According to PET-OMat-S (machine-learned potential), LaPtGe (space group I4_1md) has an E_form of -1.1 eV atom⁻¹.
According to optB88-vdW, 2H-CuGaO2 (remark: doubtful: it includes the strain energy of another functional's geometry) has an E_form of -1.5 eV atom⁻¹.
According to DFT-PBEsol, CoPtNi (space group P3m1) has an E_form of 0.0 eV atom⁻¹.
Measurements on NiSn (phase not stated) find a formation enthalpy of -62.7 kJ/mol (298 K). According to DFT-PBEsol, NiSn (space group P6_3/mmc) has an E_form of -0.3 eV atom⁻¹.
At the MACE-MPA-0 (machine-learned potential) level, MgZnS2 (space group P3m1) shows an E_form of -1.1 eV atom⁻¹.
At the MACE-MPA-0 (machine-learned potential) level, SrPbBiTaO6 (space group Cm) (1 + 1 superlattice) shows an E_form of -2.2 eV atom⁻¹.
According to DFT (r2SCAN), Cu3Te2 (space group P4mm) (remark: doubtful: it includes the strain energy of another functional's geometry) has an E_form of -0.1 eV atom⁻¹.
According to optB88-vdW, a nanosheet of In2TeSe (remark: doubtful: it includes the strain energy of another functional's geometry) has an E_form of -0.4 eV atom⁻¹.
At the SCAN level, PdNiGe2 (space group Pmn2_1) (remark: doubtful: it includes the strain energy of another functional's geometry) shows an E_form of -0.4 eV atom⁻¹.
At the DFT-PBEsol level, PdPtGeSi (space group Pm) (1 + 1 superlattice) (remark: doubtful: it includes the strain energy of another functional's geometry) shows an E_form of -0.5 eV atom⁻¹.
At the DFT-PBE level, Ag2YInTe4 (space group I-4) (1 + 1 superlattice) (remark: doubtful: it includes the strain energy of another functional's geometry) shows an E_form of -0.5 eV atom⁻¹.
At the PET-OMat-S (machine-learned potential) level, PtPdGe2 (space group Pmc2_1) shows an E_form of -0.5 eV atom⁻¹.
According to PET-MAD-S 1.6 (machine-learned potential), Mo3Ir (space group Pm-3n) has an E_form of -0.1 eV atom⁻¹.
According to AM05, Pt3PdSi4 (space group Pm) (remark: doubtful: it includes the strain energy of another functional's geometry) has an E_form of -0.7 eV atom⁻¹.
At the DFT (r2SCAN) level, In2IBr (space group Amm2) (3 + 3 superlattice) shows an E_form of -0.8 eV atom⁻¹.
According to DFT (LDA), HfSnS2Se2 (space group P3m1) (remark: doubtful: it includes the strain energy of another functional's geometry) has an E_form of -1.1 eV atom⁻¹.
Experimentally, AlAs (F-43m) has a formation enthalpy of -116.3 kJ/mol (zincblende, 300 K). At the DFT-PBEsol level, B3 AlAs shows an E_form of -0.4 eV atom⁻¹.
According to PBE+D3(BJ), TaSnSe2S2 (space group Pm) (1 + 1 superlattice) has an E_form of -0.7 eV atom⁻¹.
According to DFT-PBEsol, TiMoC (space group P3m1) has an E_form of -0.5 eV atom⁻¹.
At the PET-MAD-S 1.6 (machine-learned potential) level, Ag2Li4BiSb (space group P4/nmm) (2 + 2 superlattice) (remark: doubtful: the cells may differ in a second way, such as a distortion that only some of them made, so their differences needn't come from the stated change) shows an E_form of -0.4 eV atom⁻¹.
At the vdW-DF-C09 level, Li2Ag4SnGe (space group P4/mmm) (1 + 1 superlattice) (remark: doubtful: it includes the strain energy of another functional's geometry) shows an E_form of -0.2 eV atom⁻¹.
According to WC, ZrNbCN (space group Pmm2) (2 + 2 superlattice) (remark: doubtful: it includes the strain energy of another functional's geometry) has an E_form of -1.3 eV atom⁻¹.
According to MACE-MPA-0 (machine-learned potential), TaNb3N4 (space group Pmm2) has an E_form of -1.1 eV atom⁻¹.
At the SCAN level, TiW2VC2 (space group Pm) (remark: doubtful: it includes the strain energy of another functional's geometry) shows an E_form of -0.4 eV atom⁻¹.
According to SevenNet-0 (machine-learned potential), In2PBr (space group Pmn2_1) (remark: doubtful: it relaxed to a cell whose proportions differ from the given one's by over 8%) has an E_form of -0.3 eV atom⁻¹.
According to DFT-PBE, ZnCdC2O6 (space group R-3) (1 + 1 superlattice) (remark: doubtful: it includes the strain energy of another functional's geometry) has an E_form of -1.4 eV atom⁻¹.
According to DFT-PBEsol, ZrTiN (space group Pmn2_1) (remark: doubtful: it includes the strain energy of another functional's geometry) has an E_form of -1.4 eV atom⁻¹.
Experiment gives InSb (zincblende, F-43m) a formation enthalpy of -30.5 kJ/mol (300 K). According to DFT (r2SCAN), wurtzite InSb has an E_form of -0.2 eV atom⁻¹.
According to PBE+D3, Ga2SbBi (space group R3m) (remark: doubtful: it includes the strain energy of another functional's geometry) has an E_form of -0.1 eV atom⁻¹.
At the SevenNet-0 (machine-learned potential) level, Fe2CoRhN (space group P4/mmm) (2 + 2 superlattice) shows an E_form of 0.0 eV atom⁻¹.
According to DFT-PBEsol, TaNbCS (space group Imm2) (remark: doubtful: it includes the strain energy of another functional's geometry) has an E_form of -0.8 eV atom⁻¹.
At the DFT-PBE level, Ba4TeSe3 (space group Pm-3m) shows an E_form of -2.0 eV atom⁻¹.